DFT results

- cubic Al4NiCo3 in Im-3m, no. 229: PET-OMat-S (machine-learned potential) mixing enthalpy with respect to Pm-3m NiAl and Pm-3m CoAl 11.24 meV atom⁻¹